Within r²SCAN+SOC, the (10-10) surface plane of trigonal MgY2Rh3 (space group P-3m1) (12.1 Å slab) is found to have a work function of 3.51 eV.
Within rVV10, Br substituting for Te (site 1 of 4) in TaMoSe2Te2 (space group P3m1) (1 in 12) is found to have a density of states within about 0.4 eV of the Fermi level of 0.631 states/eV per atom and a spin polarisation near the Fermi level of -0.90 %.
Within HSE06 hybrid DFT, the point defect Hg_i^0 in triclinic HgZn2SeTe2 (space group P1) (supercell size: 24 atoms, reference: pure elements) (remark: doubtful: it includes the strain energy of another functional's geometry) is found to have a defect formation energy of 2.22 eV.
Within HISS, a (10-10)-cut slab of CaAg2In (slab thickness of about 8 Å, surface indexed in the ordered cell) is found to have a density of states within about 0.2 eV of the Fermi level of 0.461 states/eV per atom.
The point defect Sn_Ga (site 1 of 2) in tetragonal MnGa2S4 (space group I-4) (1/10 substitution) was studied in r2SCAN meta-GGA, where its lattice constant a equals 5.512 Å, its lattice constant c equals 10.31 Å, its mean distance from the doped site to its 4 nearest neighbours equals 2.564 Å and its change in volume per atom equals 2.375 %.
Within r2SCAN meta-GGA, Fe3Nb3SO11 (space group P1) (close pair) (remark: not the ground state) is found to have a net spin moment of the cell of 28 μB and a largest spin moment on one atom of 4.043 μB.
Within r²SCAN+rVV10, the point defect Hg_Sb in rhombohedral Sb2Se2Te (space group R-3m) (1/14 substitution) is found to have a calculated widest gap near the Fermi level of 0.675 eV and a calculated gap between filled and empty levels of 0.000 eV.
The (100) surface plane of CuAl2-type AgIn2 (6.8 Å slab) was studied in vdW-DF-cx (remark: doubtful), where its density of states within about 0.2 eV of the Fermi level equals 0.432 states/eV per atom.
A15 Mo3Ge was studied in optB88-vdW, where its density of states within about 0.4 eV of the Fermi level equals 0.511 states/eV per atom.
The (110) surface plane of tetragonal FeZn2 (space group I4/mmm) (7.3 Å slab) was studied in DFT (PBEsol), where its work function equals 4.38 eV.
A neutral Se interstitial in Pt2Se3 (space group C2/m) (30-atom cell) was studied in r²SCAN+rVV10, where its density of states within about 0.4 eV of the Fermi level equals 0.262 states/eV per atom.
LaCeCuO4 (space group Cmcm) was studied in MACE-MPA-0 (machine-learned potential), where its energy of formation equals -2.86 eV/atom.
The (100) surface plane of tetragonal TlHF2 (space group I4/mcm) (14.6 Å slab) was studied in r2SCAN meta-GGA, where its electron affinity equals 3.02 eV.
Co3Cu4 (space group I4mm) was studied in r2SCAN meta-GGA, where its lattice constant a equals 2.489 Å, its lattice constant c equals 25.45 Å, its density equals 9.079 g/cm³, its mean distance to the nearest neighbour equals 2.474 Å and its shortest distance between two atoms equals 2.438 Å.
Within DFT (PBEsol), the (100) surface plane of tetragonal MgHg2Zn2Se5 (space group I-4m2) (8.3 Å slab) is found to have a calculated smallest direct gap of 1.163 eV.
rhombohedral AlBNP (space group R3m) was studied in r²SCAN+D3(BJ), where its lattice constant a equals 3.152 Å and its lattice constant c equals 15.85 Å.
Within HSE06 hybrid DFT, half-Heusler ZrNiGe (space group F-43m) is found to have a lattice constant a of 5.843 Å, a density of 7.412 g/cm³, a mean distance to the nearest neighbour of 2.530 Å and a mean distance from Zr to its 4 nearest neighbours of 2.530 Å.
Within DFT-LDA, the (110) surface plane of orthorhombic CaYCu2Ga4 (space group Amm2) (5.3 Å slab) (remark: doubtful) is found to have a density of states within about 0.2 eV of the Fermi level of 0.631 states/eV per atom.
The point defect Ni_Mg in MgAl2O4 spinel (1/8 substitution) was studied in DFT (PBEsol) (remark: doubtful: the run may have ended in a false, metastable or unconverged electronic or spin state), where its substitution energy equals 5.21 eV.
Within HSE06 hybrid DFT, orthorhombic Ta6W5Ru (space group Immm) (remark: doubtful: it includes the strain energy of another functional's geometry) is found to have an energy of formation of -0.22 eV/atom.
Within DFT (PBEsol), tetragonal Ba2SrFeO6 (space group I4/m) (remark: without LO-TO splitting) is found to have a top optical phonon of 706 cm-1.
Within DFT-LDA, trigonal Ga5AlAs6 (space group P31m) is found to have a calculated widest gap near the Fermi level of 0.441 eV and a calculated gap between filled and empty levels of 0.441 eV.
The (001) surface of AgCu (space group Cmmm) (9.6 Å film) was studied in r2SCAN meta-GGA, where its surface energy equals 1.33 J/m2.
Within r2SCAN meta-GGA, orthorhombic Cd6Hg2PS7 (space group Imm2) (dopants on mutually distant sites) is found to have a calculated widest gap near the Fermi level of 0.873 eV and a calculated gap between filled and empty levels of 0.000 eV.
Within HISS, the (110) surface plane of orthorhombic Pd3InSn2 (space group Cmcm) (12.2 Å slab) (remark: doubtful: it includes the strain energy of another functional's geometry) is found to have a surface energy of 1.06 J/m2.
CdGa5Al5O16 (space group Cm) was studied in MACE-MPA-0 (machine-learned potential), where its shear modulus (Hill average) equals 75.15 GPa, its Young's modulus (Hill average) equals 196.6 GPa and its Poisson's ratio (Hill average) equals 0.308.
Within r²SCAN+rVV10, the point defect V_O^0 in orthorhombic Ba3SnO (space group Imma) (calculated in a cell of 30 atoms) (remark: doubtful: the moment doesn't fit the electron count, so bands are partly filled on this k-mesh) is found to have a net spin moment of the cell of 1.025 μB and a largest spin moment on one atom of 0.029 μB.
Within DFT (PBEsol), the (101) surface of Zr5Ag (space group P4/mmm) (12.2 Å film) is found to have a surface energy of 1.86 J/m2.
Within r2SCAN meta-GGA, the point defect V_Cr^0 in tetragonal WCr2PtN (space group P4/mmm) (calculated in a cell of 40 atoms) is found to have a density of states within about 0.4 eV of the Fermi level of 0.624 states/eV per atom, a spin polarisation near the Fermi level of -4.15 % and a largest spin moment on one atom of 2.441 μB.
orthorhombic FeSeO4 (space group Pmn21) was studied in DFT (PBEsol) (remark: not the ground state), where its shear modulus (Hill average) equals 35.69 GPa, its Young's modulus (Hill average) equals 93.74 GPa, its largest spin moment on one atom equals 3.468 μB, its Poisson's ratio (Hill average) equals 0.313, its longitudinal speed of sound in a polycrystal equals 5.264 km/s and its transverse speed of sound in a polycrystal equals 2.745 km/s.
orthorhombic CuGe2P3 (space group Imm2) was studied in DFT-LDA, where its density of states within about 0.2 eV of the Fermi level equals 0.084 states/eV per atom.
Within mBEEF, the point defect Sc_Zr (14-fold site) in orthorhombic Zr3GeN (space group Cmcm) (1/18 substitution) is found to have a density of states within about 0.4 eV of the Fermi level of 0.468 states/eV per atom.